## BuOH adsorbed on α-cristobalite SiO2(101) with 2.4 OSiMe3 and 2.4 OH per nm², molecular adsorbate, areal density 0.61 nm⁻²
RPBE-D3//r2SCAN+rVV10 results
remark: not checked against measurements; one of several forms of this termination
adsorption energy, negative when adsorption is favourable: -0.74 eV

## atomic S adsorbed on fluorinated α-Al2O3(0001), with 15.3 bridging F per nm², coverage 0.73 per nm²
HSE06-D3//r2SCAN+rVV10 results
remark: not checked against measurements
adsorption energy, negative when adsorption is favourable: -0.17 eV

## CHF3 adsorbed on 4H-SiC(0001), with one H on each top Si atom, coverage 1.02 per nm², intact
r2SCAN+rVV10 in VASP results
remark: not checked against measurements
adsorption energy, negative when adsorption is favourable: -0.15 eV

## W(CO)6 on Ru(0001) with every fcc hollow filled by H, molecular adsorbate, areal density 0.99 nm⁻²
r2SCAN+rVV10 results
remark: not checked against measurements
adsorption energy, negative when adsorption is favourable: -0.48 eV

## SiMe3(NMe2) adsorbed on bare β-Mo2N(001), molecular adsorbate, areal density 0.69 nm⁻²
vdW-DF2 results
remark: the same calculation in r2SCAN+rVV10 missed its lab check; the surface is metastable, as it has a lower form
adsorption energy, negative when adsorption is favourable: -0.93 eV

## CH3(ads) on clean Mo(110), molecular adsorbate, areal density 0.89 nm⁻²
rev-vdW-DF2 results
remark: the same calculation in r2SCAN+rVV10 missed its lab check
adsorption energy, negative when adsorption is favourable: -2.69 eV

## CH3CH(CH3)OH on Si-terminated C54-TiSi2(111)
rev-vdW-DF2 results
remark: this method missed its lab check
surface binding energy of the adsorbate, E_b (negative if bound): -0.57 eV
formation energy relative to CH4(g), H2O(g) and H2(g): 1.56 eV

## AlCl2I adsorbed on Al/Sc-terminated Al3Sc(111)
r2SCAN+rVV10//rev-vdW-DF2 results
remark: the same calculation in rev-vdW-DF2 missed its lab check; some starts fell apart, so it may be short-lived
surface binding energy of the adsorbate, E_b (negative if bound): -2.24 eV
E_f (vs. Al(s), HCl(g), HI(g), H2(g)): -5.26 eV

## CH2-adsorbed hydroxylated m-ZrO2 (-111) surface, 4.5 bridging OH groups/nm², molecular adsorbate, areal density 0.75 nm⁻²
ωB97M-V//r2SCAN+rVV10 results
remark: not checked against measurements
adsorption energy, negative when adsorption is favourable: -2.80 eV

## tBuNH2 adsorbed on bare RuAl(110), coverage 1.00 per nm², intact
rev-vdW-DF2 results
remark: the same calculation in r2SCAN+rVV10 missed its lab check
adsorption energy, negative when adsorption is favourable: -1.33 eV

## CO adsorbed on the clean MgO(100) surface, molecular adsorbate, areal density 0.71 nm⁻²
rev-vdW-DF2//r2SCAN+rVV10 results
adsorption energy, negative when adsorption is favourable: -0.25 eV

## EtI adsorbed on bare W(110), molecular adsorbate, areal density 0.88 nm⁻²
rev-vdW-DF2 results
remark: the same calculation in r2SCAN+rVV10 missed its lab check; at best metastable, as a reacted form is lower in r2SCAN+rVV10
adsorption energy, negative when adsorption is favourable: -1.35 eV

## Pt(MeCp)Me3 adsorbed on β-Si3N4(0001) with 6.0 F and 6.0 NH per nm², molecular adsorbate, areal density 0.67 nm⁻²
RPBE-D3//r2SCAN+rVV10 results
remark: not checked against measurements
adsorption energy, negative when adsorption is favourable: -0.58 eV

## dicobalt hexacarbonyl tert-butylacetylene adsorbed on amorphous HfO2 with 6.7 OH per nm², molecular adsorbate, areal density 0.42 nm⁻²
rev-vdW-DF2//r2SCAN+rVV10 results
remark: not checked against measurements; one small patch, and a learned potential made the glass
adsorption energy, negative when adsorption is favourable: -0.93 eV

## atomic H adsorbed on Si(100)-(2×1), with one H on each dimer atom, surface coverage 0.85 /nm²
RPBE-D3//r2SCAN+rVV10 results
remark: not checked against measurements; a bond of the surface opens
adsorption energy, negative when adsorption is favourable: -1.30 eV
adsorption energy per half H2 molecule consumed, free H2 as reference: 0.99 eV

## CH3CHCO_ads on cobalt (0001)
RPBE//rev-vdW-DF2 results
remark: the same calculation in rev-vdW-DF2 missed its lab check
surface binding energy of the adsorbate, E_b (negative if bound): -0.40 eV
formation energy relative to CH4(g), H2O(g) and H2(g): 4.32 eV